First-principles data

r2SCAN predicts that La₂Mg [#139] has a shear modulus of 19.6 GPa, a Young's modulus of 48.2 GPa, a Poisson ratio of 0.23, a density of 4.93 g/cm³, a hydrostatic bulk modulus of 29.6 GPa and a universal anisotropy index of 2.1.
r2SCAN gives Zr₆PdZn [#139] a shear modulus of 44.1 GPa, a Young's modulus of 117 GPa, a Poisson ratio of 0.32, a density of 7.14 g/cm³, a hydrostatic bulk modulus of 108 GPa and a universal anisotropy index of 1.0.
r2SCAN gives Y₂H₄S [#166] a shear modulus of 65.4 GPa, a Young's modulus of 158 GPa, a Poisson ratio of 0.21, a density of 4.26 g/cm³, a hydrostatic bulk modulus of 91.0 GPa and a universal anisotropy index of 0.33.
r2SCAN gives V3AlB4 [Pmmm] a shear modulus of 191 GPa, a Young's modulus of 451 GPa, a Poisson ratio of 0.18, a density of 5.02 g/cm³, a hydrostatic bulk modulus of 232 GPa and a universal anisotropy index of 0.12.
r2SCAN gives Zr₃AgC [#63] a shear modulus of 57.7 GPa, a Young's modulus of 151 GPa, a Poisson ratio of 0.31, a density of 7.12 g/cm³, a hydrostatic bulk modulus of 128 GPa and a universal anisotropy index of 0.55.
r2SCAN gives B2 ErCd a shear modulus of 31.9 GPa, a Young's modulus of 82.4 GPa, a Poisson ratio of 0.29, a density of 9.28 g/cm³, a hydrostatic bulk modulus of 65.6 GPa and a universal anisotropy index of 1.7.
r2SCAN gives Ca₈GaAl₂ [#12] a shear modulus of 19.5 GPa, a Young's modulus of 47.5 GPa, a Poisson ratio of 0.21, a density of 2.11 g/cm³, a hydrostatic bulk modulus of 27.3 GPa and a universal anisotropy index of 0.66.
r2SCAN+rVV10 gives ZnGa₂Te₂S₂ [#1] a shear modulus of 26.3 GPa, a Young's modulus of 65.9 GPa, a Poisson ratio of 0.25, a density of 4.92 g/cm³, a hydrostatic bulk modulus of 43.6 GPa and a universal anisotropy index of 1.3.
r2SCAN predicts that Zr₄MnPd₃ [#123] has a shear modulus of 30.7 GPa, a Young's modulus of 85.0 GPa, a Poisson ratio of 0.39, a density of 8.27 g/cm³, a hydrostatic bulk modulus of 124 GPa and a universal anisotropy index of 0.58.
When Ac (fcc, Fm-3m) is measured, the density is 10.07 g/cm³ (298 K, X-ray). r2SCAN predicts that face-centered cubic Ac has a shear modulus of 10.8 GPa, a Young's modulus of 27.9 GPa, a Poisson ratio of 0.29, a density of 8.15 g/cm³, a hydrostatic bulk modulus of 22.2 GPa and a universal anisotropy index of 1.5.
r2SCAN predicts that CuSnF₆ [#15] has a shear modulus of 26.1 GPa, a Young's modulus of 64.8 GPa, a Poisson ratio of 0.24, a density of 4.81 g/cm³, a hydrostatic bulk modulus of 38.2 GPa and a universal anisotropy index of 0.71.
r2SCAN gives SrAu₂ZnAl [#119] a shear modulus of 18.7 GPa, a Young's modulus of 51.9 GPa, a Poisson ratio of 0.38, a density of 8.88 g/cm³, a hydrostatic bulk modulus of 74.3 GPa and a universal anisotropy index of 0.86.
r2SCAN predicts that LaIrSiN [#129] has a shear modulus of 94.3 GPa, a Young's modulus of 240 GPa, a Poisson ratio of 0.27, a density of 9.35 g/cm³, a hydrostatic bulk modulus of 174 GPa and a universal anisotropy index of 0.13.
r2SCAN predicts that Ba₅Ru₂O₉Cl₂ [#194] has a shear modulus of 23.6 GPa, a Young's modulus of 62.2 GPa, a Poisson ratio of 0.32, a density of 4.96 g/cm³, a hydrostatic bulk modulus of 56.4 GPa and a universal anisotropy index of 1.4.
r2SCAN gives Ba₃Cu₃Sc₄O₁₂ [#140] a shear modulus of 69.7 GPa, a Young's modulus of 178 GPa, a Poisson ratio of 0.28, a density of 5.44 g/cm³, a hydrostatic bulk modulus of 134 GPa and a universal anisotropy index of 0.10.
r2SCAN+rVV10 gives Sr₂BiInS₅ [#36] a shear modulus of 25.9 GPa, a Young's modulus of 66.2 GPa, a Poisson ratio of 0.28, a density of 4.88 g/cm³, a hydrostatic bulk modulus of 48.9 GPa and a universal anisotropy index of 0.53.
r2SCAN gives ScMg₄Cu₅ [#123] a shear modulus of 42.6 GPa, a Young's modulus of 108 GPa, a Poisson ratio of 0.27, a density of 4.89 g/cm³, a hydrostatic bulk modulus of 78.0 GPa and a universal anisotropy index of 1.4.
r2SCAN gives BiRhTeO₆ [#163] a shear modulus of 66.3 GPa, a Young's modulus of 174 GPa, a Poisson ratio of 0.31, a density of 7.52 g/cm³, a hydrostatic bulk modulus of 147 GPa and a universal anisotropy index of 0.45.
r2SCAN gives Sr₃Pd₇Au₂ [#166] a shear modulus of 37.1 GPa, a Young's modulus of 99.2 GPa, a Poisson ratio of 0.34, a density of 9.75 g/cm³, a hydrostatic bulk modulus of 101 GPa and a universal anisotropy index of 0.39.
In experiments on Ni2Si (P63/mmc), the density is 7.88 g/cm³ (θ, hexagonal, X-ray). In experiments on Ni2Si (Pnma), the Young's modulus is 160.88 GPa. In experiments on Ni2Si (orthorhombic Pbnm, Pnma), the bulk modulus is 147 GPa (x-ray diffraction). r2SCAN predicts that θ-Ni₂Si [#194] has a shear modulus of 67.9 GPa, a Young's modulus of 185 GPa, a Poisson ratio of 0.36, a density of 7.56 g/cm³, a hydrostatic bulk modulus of 226 GPa and a universal anisotropy index of 0.77.
r2SCAN predicts that TaAl₂₈ [#217] has a shear modulus of 19.5 GPa, a Young's modulus of 54.7 GPa, a Poisson ratio of 0.40, a density of 3.31 g/cm³, a hydrostatic bulk modulus of 91.6 GPa and a universal anisotropy index of 2.8.
r2SCAN gives Sc₄PN₂ [#63] a shear modulus of 98.6 GPa, a Young's modulus of 241 GPa, a Poisson ratio of 0.22, a density of 3.90 g/cm³, a hydrostatic bulk modulus of 144 GPa and a universal anisotropy index of 0.10.
r2SCAN gives Ba₃Sc₄O₉ [#166] a shear modulus of 67.8 GPa, a Young's modulus of 174 GPa, a Poisson ratio of 0.28, a density of 5.30 g/cm³, a hydrostatic bulk modulus of 131 GPa and a universal anisotropy index of 0.82.
When SiP (Cmc21) is measured, the density is 2.4 g/cm³ (powder). r2SCAN+rVV10 predicts that o-SiP has a shear modulus of 25.1 GPa, a Young's modulus of 61.0 GPa, a Poisson ratio of 0.22, a density of 2.36 g/cm³, a hydrostatic bulk modulus of 24.0 GPa and a universal anisotropy index of 5.0.
r2SCAN gives Ti2NbMo5 [I4/mmm] a shear modulus of 47.5 GPa, a Young's modulus of 133 GPa, a Poisson ratio of 0.40, a density of 8.75 g/cm³, a hydrostatic bulk modulus of 215 GPa and a universal anisotropy index of 1.5.
r2SCAN+U gives NiCr(PO₄)₂ [#11] a shear modulus of 58.4 GPa, a Young's modulus of 131 GPa, a Poisson ratio of 0.12, a density of 3.79 g/cm³, a hydrostatic bulk modulus of 56.2 GPa and a universal anisotropy index of 0.24.
r2SCAN predicts that La₉In₄ [#87] has a shear modulus of 13.9 GPa, a Young's modulus of 37.1 GPa, a Poisson ratio of 0.33, a density of 6.42 g/cm³, a hydrostatic bulk modulus of 36.1 GPa and a universal anisotropy index of 1.9.
r2SCAN gives ZrNbGa [#139] a shear modulus of 48.8 GPa, a Young's modulus of 131 GPa, a Poisson ratio of 0.34, a density of 7.44 g/cm³, a hydrostatic bulk modulus of 139 GPa and a universal anisotropy index of 11.
r2SCAN gives Zr₄FeAl [#124] a shear modulus of 39.9 GPa, a Young's modulus of 106 GPa, a Poisson ratio of 0.33, a density of 6.15 g/cm³, a hydrostatic bulk modulus of 105 GPa and a universal anisotropy index of 0.21.
r2SCAN predicts that Cd₃BeS₄ [#121] has a shear modulus of 24.6 GPa, a Young's modulus of 66.0 GPa, a Poisson ratio of 0.34, a density of 4.47 g/cm³, a hydrostatic bulk modulus of 68.1 GPa and a universal anisotropy index of 0.81.
r2SCAN gives La2CuGa [Pmmn] a shear modulus of 16.8 GPa, a Young's modulus of 44.7 GPa, a Poisson ratio of 0.33, a density of 6.87 g/cm³, a hydrostatic bulk modulus of 42.6 GPa and a universal anisotropy index of 4.2.
r2SCAN+rVV10 predicts that SrCaPdAl [#160] has a shear modulus of 7.2 GPa, a Young's modulus of 20.0 GPa, a Poisson ratio of 0.38, a density of 3.43 g/cm³, a hydrostatic bulk modulus of 25.2 GPa and a universal anisotropy index of 1.5.